| Formula | Space group | Theory | Result | experiment |
|---|---|---|---|---|
| ErSF | P4/nmm | r²SCAN | density 7.72 g/cm³; energy above competing phases -3 meV/atom | density 7.63 g/cm³ (tetragonal PbFCl type, X-ray density) |
| GdCd3 | P63/mmc | r²SCAN | density 8.68 g/cm³; energy above competing phases -8 meV/atom; cohesive energy 2.11 eV/atom; states at Fermi level 0.45 per eV per atom | - |
| Magnéli phase trivanadium pentoxide | P2/c | r²SCAN+U+rVV10 | density 4.73 g/cm³; energy above competing phases -10 meV/atom | density 4.73 g/cm³ |
| Ir2NbAl | P4/mmm | r²SCAN | density 14.30 g/cm³; energy above competing phases -19 meV/atom; cohesive energy 6.94 eV/atom; states at Fermi level 0.42 per eV per atom | - |
| La4Bi3Te | R-3m | r²SCAN+rVV10 | density 7.62 g/cm³; energy above competing phases 10 meV/atom; cohesive energy 4.84 eV/atom; states at Fermi level 0.31 per eV per atom | - |
| Sc2Rh3Au3 | Pmmm | r²SCAN+rVV10 | density 12.93 g/cm³; energy above competing phases 0 meV/atom; cohesive energy 5.37 eV/atom; states at Fermi level 0.85 per eV per atom | - |
| ZrTaSe4 | P2/m | r²SCAN | density 6.55 g/cm³; energy above competing phases 42 meV/atom; cohesive energy 5.18 eV/atom; states at Fermi level 0.36 per eV per atom | - |
| Ti3GeO7 | P21/m | r²SCAN | density 4.21 g/cm³; energy above competing phases 79 meV/atom; cohesive energy 6.33 eV/atom | - |